First-principles data

Within hybrid DFT (HSE06), rhombohedral NaAcPo2 [R-3m] is found to have a net moment of 0.00 μB/atom.
KLiBe2F6 [P3] was studied in r²SCAN+rVV10, where its net moment equals 0.00 μB/atom.
Within DFT (r2SCAN), monoclinic Rb3CrN3 [C2/m] is found to have a net moment of 0.00 μB/atom.
Within DFT (r2SCAN), monoclinic LuAu2ScO4 [P2/m] is found to have a net moment of 0.00 μB/atom.
Within r²SCAN+rVV10, rhombohedral In13N3 [R3m] is found to have a net moment of 0.00 μB/atom.
hexagonal La2PdAs2 [P6_3/mmc] was studied in r²SCAN+rVV10, where its net moment equals 0.00 μB/atom.
Within DFT (PBE), MgZr2ON2 [I4/mmm] is found to have a net moment of 0.00 μB/atom.
trigonal Zr3C2 [P-3m1] was studied in DFT (r2SCAN), where its net moment equals 0.00 μB/atom.
orthorhombic Y2ZrTc [Pnma] was studied in DFT (r2SCAN), where its net moment equals 0.00 μB/atom.
Within DFT (r2SCAN), rhombohedral Na2(N3)Cl [R-3m] is found to have a net moment of 0.00 μB/atom.
GaOBr [Pmmn] was studied in r²SCAN+rVV10, where its net moment equals 0.00 μB/atom.
monoclinic TlIn5S8 [C2/m] was studied in r²SCAN+rVV10, where its net moment equals 0.00 μB/atom.
Within DFT (r2SCAN), cubic Ni3RuAl4 [Im-3m] is found to have a net moment of 0.00 μB/atom.
Within DFT (r2SCAN), U2OsC2 [I4/mmm] is found to have a net moment of 0.00 μB/atom.
hexagonal LuPtSn [P-62m] was studied in DFT (r2SCAN), where its net moment equals 0.00 μB/atom.
monoclinic KBaNbO4 [Cm] was studied in DFT (r2SCAN), where its net moment equals 0.00 μB/atom.
BaAlH5 [P21] was studied in DFT (r2SCAN), where its net moment equals 0.00 μB/atom.
tetragonal TlBrF4 [I4/mcm] was studied in r²SCAN+rVV10, where its net moment equals 0.00 μB/atom.
Within r²SCAN+rVV10, trigonal aluminum tantalate (AlTaO4) [P3_121] is found to have a net moment of 0.00 μB/atom.
rhombohedral ScRhO3 [R-3] was studied in r²SCAN+rVV10, where its net moment equals 0.00 μB/atom.
Within DFT (r2SCAN), Li2AlB4 [R-3m] is found to have a net moment of 0.00 μB/atom.
Within DFT (r2SCAN), tetragonal SrOs2Ge2 [I4/mmm] is found to have a net moment of 0.00 μB/atom.
Within rev-vdW-DF2, cubic cesium lead fluoride is found to have a net moment of 0.00 μB/atom.
Within DFT (r2SCAN), hexagonal Ba2Rh2I [P6_3/mmc] (remark: the magnetic order is undecided) is found to have a net moment of 0.22 μB/atom.
ZrNF [R-3m] was studied in r²SCAN+rVV10, where its net moment equals 0.00 μB/atom.
Li6BaZn2 [P4/mmm] was studied in DFT (PBEsol), where its net moment equals 0.00 μB/atom.
Within r²SCAN+rVV10, KBr3 [Pbcn] is found to have a net moment of 0.00 μB/atom.
Within r²SCAN+rVV10, orthorhombic potassium tetraselenotungstate (K2WSe4) [Pnma] is found to have a net moment of 0.00 μB/atom.
Na2PtH3 [Immm] was studied in DFT (PBEsol), where its net moment equals 0.00 μB/atom.
orthorhombic BaMg2CoH8 [Pmmm] was studied in r²SCAN+rVV10, where its net moment equals 0.00 μB/atom.
tetragonal Y2BiI [P4/mmm] was studied in DFT (r2SCAN), where its net moment equals 0.00 μB/atom.
ximengite (bismuth phosphate) was studied in DFT (r2SCAN), where its net moment equals 0.00 μB/atom.